With HSE06-D3(BJ)//r²SCAN+rVV10, we obtain for the reaction Hf* + 4 F* + 3 Si(CH3)3(OCH3)(g) → Hf vacancy + HfF(OCH3)3(g) + 3 SiF(CH3)3(g) at a top Hf atom (originally bonded to 6 F; already out on the surface, 6.3 Å from its lattice site) on F-covered monoclinic HfO$_2$($\bar{1}$11), 18.3 F atoms/nm² (after surface restructuring, in a cell of 1.31 nm²) (remark: r2SCAN+rVV10 missed its lab check on which materials etch; the surface has many rebuilt forms, and lower ones may exist; the surface is metastable, as it has a lower form) a net reaction energy per atom removed of 2.12 eV.